Calculated properties

Task: estimate the HSE result for wurtzite ZnO with Li on 16.7% of the cation sites and B on 16.7% of the cation sites (stress-free, one quasi-random Zn32Li8B8O48 cell) (remark: not checked against measurements).
Answer: piezoelectrically stiffened longitudinal sound velocity along the c axis 5.78 km s⁻¹

Task: estimate the GGA-PBEsol result for wurtzite Ga₀.₇₅Sc₀.₂₅N with 8.33% Al on the cation sublattice (stress-free, one quasi-random Ga32Sc12Al4N48 cell) (remark: not checked against measurements).
Answer: piezoelectrically stiffened longitudinal sound velocity along the c axis 7.29 km s⁻¹

Task: estimate the HSE result for wurtzite AlN with Cr on 8.33% of the cation sites (stress-free, one quasi-random Al44Cr4N48 cell).
Answer: piezoelectrically stiffened longitudinal sound velocity along the c axis 10.35 km s⁻¹

Q: What does HSE give for wurtzite GaN co-doped with Mg (25% of cation sites) and Nb (12.5% of cation sites) (stress-free, one quasi-random Ga30Mg12Nb6N48 cell) (remark: not checked against measurements)?
A: The piezoelectrically stiffened longitudinal sound velocity along the c axis is 7.24 km s⁻¹.

Task: estimate the LDA result for wurtzite Al0.75Sc0.25N with Hf on 6.25% of the cation sites and compensating vacancies on 2.08% of the cation sites ((0001) film at -3% biaxial strain, one quasi-random Al32Sc12Hf3N48 cell) (remark: not checked against measurements).
Answer: piezoelectrically stiffened longitudinal sound velocity along the c axis 8.33 km s⁻¹

Task: estimate the r²SCAN result for wurtzite GaN with 41.7% Sc on the cation sublattice ((0001) film at 0% biaxial strain, one quasi-random Ga28Sc20N48 cell) (remark: not checked against measurements).
Answer: piezoelectrically stiffened longitudinal sound velocity along the c axis 6.93 km s⁻¹

Q: What does HSE give for wurtzite GaN with Sc on 37.5% of the cation sites (stress-free, one quasi-random Ga30Sc18N48 cell) (remark: not checked against measurements)?
A: The piezoelectrically stiffened longitudinal sound velocity along the c axis is 7.09 km s⁻¹.

Task: estimate the GGA-PBEsol result for wurtzite AlN with Y on 25% of the cation sites, with the dopants filling whole columns along c (stress-free, Al36Y12N48 cell).
Answer: piezoelectrically stiffened longitudinal sound velocity along the c axis 8.62 km s⁻¹

Task: estimate the r²SCAN+rVV10 result for wurtzite AlN co-doped with Sr (8.33% of cation sites) and Ge (8.33% of cation sites) (stress-free, one quasi-random Al40Sr4Ge4N48 cell).
Answer: piezoelectrically stiffened longitudinal sound velocity along the c axis 9.68 km s⁻¹

Task: estimate the r²SCAN+rVV10 result for wurtzite Al0.75Sc0.25N with Zn on 8.33% of the cation sites and Zr on 8.33% of the cation sites (stress-free, one quasi-random Al28Sc12Zr4Zn4N48 cell).
Answer: piezoelectrically stiffened longitudinal sound velocity along the c axis 8.24 km s⁻¹

Q: What does r²SCAN give for wurtzite GaN with 50% Sc on the cation sublattice ((0001) film at +2% biaxial strain, one quasi-random Ga24Sc24N48 cell) (remark: not checked against measurements)?
A: The piezoelectrically stiffened longitudinal sound velocity along the c axis is 6.57 km s⁻¹.

Task: estimate the r²SCAN+rVV10 result for wurtzite AlN with 8.33% In on the cation sublattice ((0001) film at +2% biaxial strain, one quasi-random Al44In4N48 cell) (remark: not checked against measurements).
Answer: piezoelectrically stiffened longitudinal sound velocity along the c axis 9.88 km s⁻¹

Q: What does r²SCAN+rVV10 give for wurtzite GaN co-doped with Mg (12.5% of cation sites) and Si (12.5% of cation sites) (stress-free, one quasi-random Ga36Mg6Si6N48 cell) (remark: not checked against measurements)?
A: The piezoelectrically stiffened longitudinal sound velocity along the c axis is 8.36 km s⁻¹.

Task: estimate the GGA-PBEsol result for wurtzite GaN with Lu on 16.7% of the cation sites ((0001) film at +3% biaxial strain, one quasi-random Ga40Lu8N48 cell) (remark: not checked against measurements).
Answer: piezoelectrically stiffened longitudinal sound velocity along the c axis 6.24 km s⁻¹

Q: What does r²SCAN give for wurtzite GaN with Sc on 33.3% of the cation sites ((0001) film at -1% biaxial strain, one quasi-random Ga32Sc16N48 cell) (remark: not checked against measurements)?
A: The piezoelectrically stiffened longitudinal sound velocity along the c axis is 7.32 km s⁻¹.

Q: What does LDA give for wurtzite Ga₀.₇₅Sc₀.₂₅N with 4.17% Lu on the cation sublattice (stress-free, one quasi-random Ga34Sc12Lu2N48 cell) (remark: not checked against measurements)?
A: The piezoelectrically stiffened longitudinal sound velocity along the c axis is 6.90 km s⁻¹.

Task: estimate the HSE result for wurtzite Al₀.₇₅Sc₀.₂₅N with 16.7% Y on the cation sublattice (stress-free, one quasi-random Al28Sc12Y8N48 cell).
Answer: piezoelectrically stiffened longitudinal sound velocity along the c axis 8.04 km s⁻¹

Q: What does r²SCAN give for wurtzite AlN co-doped with Sr (4.17% of cation sites) and Hf (4.17% of cation sites) (stress-free, one quasi-random Al44Sr2Hf2N48 cell)?
A: The piezoelectrically stiffened longitudinal sound velocity along the c axis is 9.70 km s⁻¹.

Q: What does r²SCAN+rVV10 give for wurtzite AlN with Ca on 16.7% of the cation sites and Ti on 16.7% of the cation sites ((0001) film at 0% biaxial strain, one quasi-random Al32Ca8Ti8N48 cell) (remark: not checked against measurements)?
A: The piezoelectrically stiffened longitudinal sound velocity along the c axis is 8.89 km s⁻¹.

Task: estimate the r²SCAN+rVV10 result for wurtzite AlN with Be on 4.17% of the cation sites and O on 4.17% of the anion sites (stress-free, one quasi-random Al46Be2N46O2 cell).
Answer: piezoelectrically stiffened longitudinal sound velocity along the c axis 11.20 km s⁻¹

Task: estimate the GGA-PBEsol result for wurtzite ZnO with Na on 8.33% of the cation sites and Al on 8.33% of the cation sites (stress-free, one quasi-random Zn40Na4Al4O48 cell) (remark: not checked against measurements).
Answer: piezoelectrically stiffened longitudinal sound velocity along the c axis 6.17 km s⁻¹

Task: estimate the LDA result for the wurtzite polymorph of ZnO (stress-free) (remark: not checked against measurements).
Answer: piezoelectrically stiffened longitudinal sound velocity along the c axis 6.58 km s⁻¹

Task: estimate the r²SCAN+rVV10 result for wurtzite AlN with Zn on 4.17% of the cation sites and Zr on 4.17% of the cation sites (stress-free, one quasi-random Al44Zn2Zr2N48 cell).
Answer: piezoelectrically stiffened longitudinal sound velocity along the c axis 10.38 km s⁻¹

Task: estimate the GGA-PBEsol result for wurtzite AlN with Sc on 41.7% of the cation sites, with the dopants filling whole columns along c (stress-free, Al28Sc20N48 cell).
Answer: piezoelectrically stiffened longitudinal sound velocity along the c axis 8.16 km s⁻¹

Task: estimate the GGA-PBEsol result for wurtzite Al0.67Sc0.33N with B on 16.7% of the cation sites ((0001) film at +2% biaxial strain, one quasi-random Al24Sc16B8N48 cell) (remark: not checked against measurements).
Answer: piezoelectrically stiffened longitudinal sound velocity along the c axis 7.88 km s⁻¹

Task: estimate the LDA result for wurtzite AlN with Zn on 16.7% of the cation sites and Ti on 16.7% of the cation sites ((0001) film at -1% biaxial strain, one quasi-random Al32Zn8Ti8N48 cell) (remark: not checked against measurements).
Answer: piezoelectrically stiffened longitudinal sound velocity along the c axis 9.17 km s⁻¹

Task: estimate the r²SCAN+rVV10 result for wurtzite GaN with 33.3% Gd on the cation sublattice ((0001) film at -2% biaxial strain, one quasi-random Ga32Gd16N48 cell) (remark: not checked against measurements).
Answer: piezoelectrically stiffened longitudinal sound velocity along the c axis 6.06 km s⁻¹

Q: What does LDA give for wurtzite AlN with Mg on 16.7% of the cation sites and Ti on 16.7% of the cation sites ((0001) film at -2% biaxial strain, one quasi-random Al32Mg8Ti8N48 cell) (remark: not checked against measurements)?
A: The piezoelectrically stiffened longitudinal sound velocity along the c axis is 9.72 km s⁻¹.

Task: estimate the GGA-PBEsol result for wurtzite Al0.75Sc0.25N with Zr on 6.25% of the cation sites and compensating vacancies on 2.08% of the cation sites ((0001) film at -2% biaxial strain, one quasi-random Al32Sc12Zr3N48 cell) (remark: not checked against measurements).
Answer: piezoelectrically stiffened longitudinal sound velocity along the c axis 8.57 km s⁻¹

Task: estimate the r²SCAN+rVV10 result for wurtzite Al0.75Sc0.25N with Si on 6.25% of the cation sites and compensating vacancies on 2.08% of the cation sites ((0001) film at +2% biaxial strain, one quasi-random Al32Sc12Si3N48 cell) (remark: not checked against measurements).
Answer: piezoelectrically stiffened longitudinal sound velocity along the c axis 8.91 km s⁻¹

Task: estimate the HSE result for wurtzite AlN co-doped with Li (8.33% of cation sites) and V (8.33% of cation sites) (stress-free, one quasi-random Al40Li4V4N48 cell) (remark: only r2SCAN+rVV10 found the lowest electronic state).
Answer: piezoelectrically stiffened longitudinal sound velocity along the c axis 9.09 km s⁻¹

Q: What does r²SCAN give for wurtzite GaN with 16.7% Y on the cation sublattice ((0001) film at 0% biaxial strain, one quasi-random Ga40Y8N48 cell) (remark: not checked against measurements)?
A: The piezoelectrically stiffened longitudinal sound velocity along the c axis is 7.12 km s⁻¹.